Formula, Space group, System, Theory, Work function Φ [eV]
cubic SrPtIn(001) surface, "P2_13, No. 198", 10.5 Å film, PBEsol, 3.64